Within GGA-PBEsol, a neutral v_Si center (site 7 of 10) in CSi10Sn in Pm (relative to the pure elements, supercell of 48 atoms) is found to have an E_f of 3.15 eV.
A neutral v_In center (site 5 of 6) in In2NP in Cm (relative to the pure elements, supercell of 36 atoms) was studied in r2SCAN meta-GGA, where its E_f equals 5.08 eV.
Within r²SCAN+D3(BJ), a neutral Ag vacancy in RbLiAg2Br4 in I222 (32-atom cell, from the pure elements) (remark: doubtful: it includes the strain energy of another functional's geometry) is found to have an E_f of 0.91 eV.
Within SCAN+rVV10, a neutral H_i center in CuGa3La2Zn4 in P-4m2 (relative to the pure elements, supercell of 30 atoms) (remark: doubtful: it includes the strain energy of another functional's geometry) is found to have an E_f of -0.50 eV.